DFT results

Crystal, Symmetry, System, Theory, Remark, Result
amorphous form of In2O3, -, "In atom (bonded to 5 O at 2.05 to 2.25 Å), defect-free, melt-quenched sample 7", r²SCAN, "such values missed their lab check, which had only other elements; a learned potential made the glass; the sign means little, as η is near 1", quadrupole coupling C_Q of ¹¹⁵In -206 MHz; field-gradient asymmetry η 0.97
unpassivated Si(100) p(2×2) surface with buckled dimers, -, "reaction Ti(NMe2)4 → Ti(NMe2)3* + NMe2* (dissociative adsorption), 1.18 nm² simulation cell", HSE06-D3(BJ)//r2SCAN+rVV10, r2SCAN+rVV10 missed its lab check on barriers; a lower path may exist; crowded by its periodic images, activation barrier (from the adsorbed state) 0.22 eV
[Ti(C6H4O2)2(OH)(H2O)]⁻(aq), -, "distorted octahedral, singlet, ligand bound by 4 phenolic O; ligand, in any protonation state: catecholate", B3LYP-D4/C-PCM with no outer waters, -, O-H bond length of the most positive H 0.971 Å; zero-point energy 555.8 kJ/mol; coordination number of Ti 6
Bi_i in amorphous Cu50Ta50, -, "largest interstitial voids as initial sites, relaxed, arithmetic mean over sites", r²SCAN, this method missed its lab check; a learned potential made the glass; other atoms move most in some hops; single hops understate the barrier to diffusion, barrier of the easiest single hop 1.05 eV
"amorphous mixed oxide of indium, gallium and zinc in the atomic proportions 1:1:2", -, "Ga atom (neighbours O at 1.83, 1.84 and 1.84 Å; H at 1.63 Å; nearest metal Zn at 3.10 Å; 1.63 Å from the defect) at an O vacancy holding one H (charge +1; as H on metal; the missing O was bonded to 2 Ga and 1 Zn; nearest metals Ga at 1.8 Å, Zn at 2.2 Å, Ga at 2.9 Å, Zn at 3.1 Å and Zn at 3.2 Å)", HSE06 ΔSCF on r2SCAN geometries, "not checked against measurements; a learned potential made the glass; includes a lasting rearrangement of the glass; without the cell's charged background, about 0.2 eV higher per unit of positive charge", core-level Ga 2p binding-energy shift (relative to its element's mean in the defect-free film) 0.27 eV
"shorted parallel-plate capacitor made of (0001)-oriented WZ Ga0.67Sc0.33N and (001)-oriented, aluminum-terminated IrAl electrodes", -, "8 cation planes thick, ordered alloy with zigzag chains of the rarer cation, CsCl-type IrAl strained to fit the film, abrupt single-domain model, at the interface that the polarization points away from", r2SCAN+rVV10, not checked against measurements, areal density of contacts from the film's N to the electrode's Al 10.6 per nm²; shortest length of contacts from the film's N to the electrode's Al 1.87 Å; mean length of contacts from the film's N to the electrode's Al 1.92 Å; areal density of contacts from the film's Sc to the electrode's Al 9.4 per nm²; shortest length of contacts from the film's Sc to the electrode's Al 2.82 Å; mean length of contacts from the film's Sc to the electrode's Al 3.12 Å
B1 MgO, -, "Sn on the Mg site (SnMg), charge +1, spin 1/2, about Oh symmetry, nucleus: Mg with 6 O at 2.06 to 2.11 Å, 4.25 Å from the atom with the most spin, mean of 6 alike", DD-PBE0 on HSE06 geometries, this charge is never the stable one; the isotropic part lacks core polarization, isotropic ²⁵Mg hyperfine coupling a -5.08 MHz; axial ²⁵Mg hyperfine coupling b (A∥ = a + 2b) -0.35 MHz
"SiH3Cl(ads) → SiH2Cl(ads) + H(ads) on Si-terminated IrSi(011), axes b < a < c, at an Ir precoverage of 19.1 nm⁻²", -, periodic surface cell of 1.57 square nanometres, harmonic transition-state theory on rev-vdW-DF2, this method missed its lab check on clean surfaces' barriers; the saddle is mainly another motion than the bond's breaking, log10 of the reaction probability per collision from the gas (300 °C) -0.1
"α-In2Se3-type single layer of AlGaS2Se whose five atomic planes run S, Al, Se, Ga, S from the bottom up", -, "the polar form is the one with its fourfold metal below, in a form with sixfold metals and the middle anion off-centre, on its own relaxed lattice", GGA-PBEsol, not checked against measurements, energy relative to the polar form -223.60 meV per 5-atom cell
Mo, Im-3m, "Al-Ti pair (Al on Mo's site and Ti on Mo's site), 108-site supercell, 5.23 Å apart, on lattice sites 5.23 Å apart, sharing no host neighbours", r²SCAN, -, shortest Ti-Mo distance 2.74 Å; displacement of Ti off the lattice site 0.00 Å
alpha-cristobalite SiO2 (101) surface carrying 4.9 × 10¹⁴ single silanols/cm², -, "band of the O-H stretch of OH bonded to Zn (one mode per cell) at the reacting site before the step Zn-O-H* + HfCl4 → Zn-O-HfCl3* + HCl (earlier: ZnMe2 binds at O-H and loses Me as CH4, then H2O replaces the grafted group's Me with OH, releasing CH4), slab model with a cell area of 1.6 nm²", GGA-PBEsol, such values missed their lab check in r2SCAN+rVV10, harmonic wavenumber 3726 cm-1
bare monoclinic HfO2(-111), -, "ordered monolayer of the carboxylic acid C7HF5O2 (R-COOH → RCOO* + H*, R = pentafluorophenyl, H* on a surface anion), 3.44 molecules per nm², 3 per cell", optB88-vdW on rev-vdW-DF2 geometries, this kind of calculation missed its lab check; such changes were mostly too negative, "change in work function on coating (the step in the vacuum level, with no band bending) -0.36 eV"
surface-hydroxylated m-ZrO2(001) (7.5 OH_br/nm²), -, "C atom (in C4H10Al; bonded to 3 H and C; one of 2 alike) of the adsorbed product of the step O-H* + AlEt3 → O-AlEt2* + C2H6, at a coverage of 0.93/nm²", HSE06 ΔSCF on r2SCAN+rVV10 geometries, "its lab check passed, but had no case like this; the product may have lower forms", "core-level C 1s binding energy (from the vacuum level of the adsorbate-free surface, calibrated to one measured line) 289.21 eV"
amorphous Ta3N5 network, -, "reaction Ta-N + H2S → Ta-SH + H-N of one molecule with one Ta-N bond, at one 2.01 Å bond picked for a low transition state and as typical, with the attacked Ta bonded to 5 N, and the leaving N to 3 Ta at angles of 101° and 141° to the bond", PBE0-D3(BJ) on r2SCAN+rVV10 geometries, a learned potential made the glass; the molecule falls apart with no barrier; the attacked bond doesn't fully break, theoretical gap of the cell at Γ (in the product) 3.06 eV
"amorphous mixed oxide of indium, gallium and zinc in the atomic proportions 10:1:1", -, "Ga atom (neighbours O at 1.84, 1.85, 1.90 and 1.91 Å; nearest metal In at 2.96 Å), defect-free, melt-quenched sample 7", r2SCAN ΔSCF, not checked against measurements; a learned potential made the glass, core-level Ga 2p binding-energy shift (relative to its element's mean in the defect-free film) 0.13 eV
silicon vacancy close to the Si(001)/HfO2 interface, -, "8.5 Å into the Si from interface 2, the lower (001) face of Si against HfO2, at a site bonded to 4 Si", HSE, one site in one model; shallow levels aren't counted; a nearby site is lower; a lower state of another sort isn't counted, stable charge with the Fermi level at the VBM of Si 1 e; stable charge with the Fermi level at the CBM of Si -2 e